Simulation summary

- Rb$_{2}$PdS$_{2}$ (#71): PBEsol atomic volume 25.6 Å3/atom
- HfMoS$_{2}$Te$_{2}$ (#156): LDA atomic volume 22.1 Å3/atom
- ZnCd$_{3}$SeS$_{2}$Te (#8): Stillinger-Weber (force field) atomic volume 26.3 Å3/atom
- L12 NbCo3 (Pm-3m): r²SCAN atomic volume 11.7 Å3/atom